Within r2SCAN with spin–orbit coupling, AuAgP3 [C2/m, No. 12] (remark: The undoped crystal's own electrons and holes change the coefficient by 10 μV/K or more up to 10¹⁸ per cm³ at 300 K, up to 10¹⁹ at 600 K and up to 10²⁰ at 900 K, and the second set's often at heavier doping and lower temperature too. Those values, of which some even have their sign reversed, hang on the gap, and on giving electrons and holes the same relaxation time. r2SCAN usually makes a gap too narrow. HSE06 gives these bands a gap of 0.56 eV) is found to have a ratio of electrical conductivity to relaxation time at 300 K without doping of 0.039 ×10¹⁸ per Ω m s, a ratio of electrical conductivity to relaxation time at 600 K without doping of 0.59 ×10¹⁸ per Ω m s and a ratio of electrical conductivity to relaxation time at 900 K without doping of 1.9 ×10¹⁸ per Ω m s.
Within r2SCAN with spin–orbit coupling, BaMgSi [Pnma] (remark: The undoped crystal's own electrons and holes change the coefficient by 10 μV/K or more up to 10¹⁸ per cm³ at 300 K, up to 10¹⁹ at 600 K and up to 10²⁰ at 900 K, and the second set's often at heavier doping and lower temperature too. Those values hang on the gap, and on giving electrons and holes the same relaxation time. r2SCAN usually makes a gap too narrow. HSE06 gives these bands a gap of 0.37 eV) is found to have an intrinsic σ/τ along the a axis at 300 K of 0.017 ×10¹⁸ per Ω m s, an intrinsic σ/τ along the a axis at 600 K of 0.60 ×10¹⁸ per Ω m s, an intrinsic σ/τ along the a axis at 900 K of 2.5 ×10¹⁸ per Ω m s, a b-axis electrical conductivity per relaxation time σ/τ of the undoped material at 300 K of 0.022 ×10¹⁸ per Ω m s, a b-axis electrical conductivity per relaxation time σ/τ of the undoped material at 600 K of 0.88 ×10¹⁸ per Ω m s and a b-axis electrical conductivity per relaxation time σ/τ of the undoped material at 900 K of 3.7 ×10¹⁸ per Ω m s.
BiSb3Te6 [Cm, No. 8] was studied in r2SCAN with spin–orbit coupling (remark: The undoped crystal's own electrons and holes change the coefficient by 10 μV/K or more up to 10¹⁸ per cm³ at 300 K, up to 10¹⁹ at 600 K and up to 10²⁰ at 900 K, and the second set's often at heavier doping and lower temperature too. Those values hang on the gap, and on giving electrons and holes the same relaxation time. r2SCAN usually makes a gap too narrow. HSE06 gives these bands a gap of 0.12 eV), where its σ/τ in the direction of maximum conductivity at zero doping and T = 300 K equals 0.49 ×10¹⁸ per Ω m s, its σ/τ in the direction of maximum conductivity at zero doping and T = 600 K equals 3.8 ×10¹⁸ per Ω m s, its σ/τ in the direction of maximum conductivity at zero doping and T = 900 K equals 8.9 ×10¹⁸ per Ω m s, its undoped electrical conductivity over relaxation time along the second principal axis at 300 K equals 0.47 ×10¹⁸ per Ω m s, its undoped electrical conductivity over relaxation time along the second principal axis at 600 K equals 3.7 ×10¹⁸ per Ω m s and its undoped electrical conductivity over relaxation time along the second principal axis at 900 K equals 8.8 ×10¹⁸ per Ω m s.
Ag2In2GeSe6 [Cc] was studied in r2SCAN with spin–orbit coupling (remark: The undoped crystal's own electrons and holes change the coefficient by 10 μV/K or more up to 10¹⁹ per cm³ at 900 K, and the second set's often at heavier doping and lower temperature too. Those values, of which some even have their sign reversed, hang on the gap, and on giving electrons and holes the same relaxation time. r2SCAN usually makes a gap too narrow. HSE06 gives these bands a gap of 1.34 eV), where its ratio of electrical conductivity to relaxation time at 600 K without doping equals 0.0019 ×10¹⁸ per Ω m s and its ratio of electrical conductivity to relaxation time at 900 K without doping equals 0.050 ×10¹⁸ per Ω m s.